Simulation summary

| Formula | Space group | Case | Theory | Remark | Result |
|---|---|---|---|---|---|
| MgSe2 | P-3m1, #164 | - | rev-vdW-DF2 | doubtful | density of states within about 0.2 eV of the Fermi level 0.692 states/eV per atom |
| YMn2Co2 | I4/mmm, #139 | lattice fixed to that of YTi2Co2 | r²SCAN | - | density of states within about 0.2 eV of the Fermi level 0.994 states/eV per atom; spin polarisation near the Fermi level -51.34 %; largest spin moment on one atom 3.438 μB |
| Zr2Pt6B | Fm-3m | - | TPSS | - | density of states within about 0.2 eV of the Fermi level 1.126 states/eV per atom |
| FeTlAl | I4mm, #107 | lattice fixed to that of FeGeAl | GGA-PBEsol | - | density of states within about 0.2 eV of the Fermi level 0.602 states/eV per atom; mean Fermi velocity 1.753 10⁵ m/s |